DFT results

With r²SCAN, we obtain for tetragonal MnFe2P (I-4) a calculated energy gap of 0.00 eV.

With r2SCAN+U, we obtain for orthorhombic Ca5Ni2O8 (Immm) a calculated minimum direct band gap of 1.72 eV.